Within r2SCAN+rVV10, the etch step *OH + *OH → *O + H2O(g) (H2O forming from OH and a neighbouring OH; once the site has reacted with 2 HF) on (110)-oriented RuO2 with a clean surface (simulation cell with a 1.18 nm² cross-section parallel to the surface) (remark: r2SCAN+rVV10's magnetism here may be an artefact) is found to have a O-H distance at the transition state (a bond that the reaction forms) of 1.30 Å, a O-H distance at the transition state (a bond that the reaction breaks) of 1.20 Å, a O-Ru distance at the transition state (a bond that the reaction breaks, shorter of two) of 2.06 Å, a O-Ru distance at the transition state (a bond that the reaction breaks, longer of two) of 3.05 Å and a lower bound on the transition state's imaginary frequency of 1443 cm-1.